DFT results

Crystal & Space group & Method & Theoretical E_g [eV] \\
\hline
La2Ru3Ga5 & Ibam, No. 72 & r2SCAN & 0.00 \\
C13H12N2O2 & Cc & HSE06 & 3.73 \\
Ti2BiAs & P63/mmc, No. 194 & r2SCAN & 0.00 \\
MgGeF6·6H2O & P21/c, No. 14 & r2SCAN+rVV10 & 5.80 \\
C14H22O2 & P21, No. 4 & HSE06 & 5.50 \\
CaCu2GaF8 & C2/m, No. 12 & HSE06 & 0.16 \\
La3SnO3 & C2/m, No. 12 & r2SCAN & 0.00 \\
SnNb3S6 & P6322, No. 182 & HSE06 & 0.00 \\